First-principles data

Cd3ZnTeSSe2 (space group Cm) | Stillinger-Weber (force field) | bulk modulus: 57 GPa